DFT results

Crystal & Space group & Case & Method & Remark & Result & experiment \\
\hline
lanthanum iron zinc carbide (La$_{2}$FeZnC) & P4/mmm & zinc-site gallium, x_Ga = 25% & HSE06 hybrid DFT & - & DOS within ~0.4 eV of E$_{F}$ 0.533 states/eV per atom; spin polarisation in the vicinity of the Fermi level 8.81 %; net spin magnetization integrated over the cell 8.576 μ_B; maximum local spin moment 2.791 μ_B & - \\
intermetallic TaW$_{5}$Mo$_{3}$ & P$\bar{1}$ & - & HISS & - & DOS within ~0.4 eV of E$_{F}$ 0.308 states/eV per atom & - \\
intermetallic TaNi & P6$_{3}$/mmc & nickel-site palladium, 1 out of 18 & DFT-LDA & - & DOS within ~0.4 eV of E$_{F}$ 1.107 states/eV per atom & - \\
intermetallic La$_{2}$Au$_{7}$Al$_{3}$ & P2/m & aluminum-site silicon (next to 2 Al and 6 Au), 1 out of 6 & OFR2 & - & DOS within ~0.4 eV of E$_{F}$ 0.435 states/eV per atom & - \\
rubidium lithium cadmium fluoride (Rb$_{2}$LiCdF$_{6}$) & Fm$\bar{3}$m & - & HSE12 & - & DOS within ~0.4 eV of E$_{F}$ 0.412 states/eV per atom & - \\
intermetallic SrNiCuGa & R3m & - & HSE12 & - & DOS within ~0.4 eV of E$_{F}$ 0.375 states/eV per atom & - \\
Bi$_{4}$SeS$_{2}$ & R$\bar{3}$m & neutral selenium vacancy defect, calculated in a cell of 28 atoms & rev-vdW-DF2 & - & DOS within ~0.4 eV of E$_{F}$ 0.305 states/eV per atom & - \\
chromium arsenide (Cr$_{2}$As) & P4/nmm & - & DFT (PBEsol) & doubtful & DOS within ~0.4 eV of E$_{F}$ 0.873 states/eV per atom; spin polarisation in the vicinity of the Fermi level -21.73 %; maximum local spin moment 1.365 μ_B & ordered moment 1.34 μB (Cu2Sb type, for Cr, M(II) site) \\
intermetallic RuIr$_{6}$Ga & P4/mmm & neutral interstitial boron, calculated in a cell of 32 atoms & HSE06 hybrid DFT & - & DOS within ~0.4 eV of E$_{F}$ 0.422 states/eV per atom & - \\
tin germanide (SnGe$_{3}$) & I$\bar{4}$2d & tin-site antimony, 1 out of 8 & vdW-DF-C09 & - & DOS within ~0.4 eV of E$_{F}$ 0.130 states/eV per atom & - \\
2H-NbS2 & P63/mmc & Ge substituting for S, 6.25% Ge & HSE06 hybrid DFT & - & DOS within ~0.4 eV of E$_{F}$ 0.317 states/eV per atom & - \\
Ta2Ru5Co & P4/mmm & neutral Ru vacancy (next to 8 Ru and 4 Ta), 32-atom cell & r²SCAN+rVV10 & - & DOS within ~0.4 eV of E$_{F}$ 1.057 states/eV per atom & - \\
intermetallic TaW$_{5}$ & C2/m & neutral tungsten vacancy defect (site 3 of 3), calculated in a cell of 36 atoms & DFT (PBEsol) & - & DOS within ~0.4 eV of E$_{F}$ 0.516 states/eV per atom & - \\
palladium titanium germanide (PdTi$_{2}$Ge$_{2}$) & P4/mbm & germanium-site lead, x_Pb = 25% & r2SCAN meta-GGA & - & DOS within ~0.4 eV of E$_{F}$ 0.756 states/eV per atom & - \\
Ta$_{6}$GeSe$_{11}$ & P$\bar{6}$2m & two solute atoms near each other & r²SCAN+D3(BJ) & - & DOS within ~0.4 eV of E$_{F}$ 0.606 states/eV per atom; E$_{int}$ of the pair (< 0 for attraction) -0.508 eV & - \\
D022 Pd$_{3}$Ta & I4/mmm & palladium-site yttrium (site 2 of 2), 1 out of 27 & r2SCAN meta-GGA & - & DOS within ~0.4 eV of E$_{F}$ 0.491 states/eV per atom & - \\